Computed values

r2SCAN with a full core hole run on a-InGaZnO4 model prepared by cooling at 3 K/ps, O atom (neighbours Ga at 1.83 Å (which has 5 O), In at 2.10 Å (6 O), In at 2.15 Å (5 O)), pristine, quenched model 7, 1 eV broadening, energies calibrated against the measured ZnO peak (remark: such values missed their lab check; a learned potential made the glass) finished: photon energy at which the O K-edge absorption cross section first reaches 0.25 Mb = 531.71 eV, center of gravity of the O K-edge absorption from 528 to 548 eV = 538.63 eV, oxygen K-edge absorption peak energy (1st of 2 peaks) = 533.3 eV, E_peak (O K-edge XAS, 2nd of 2 peaks) = 538.1 eV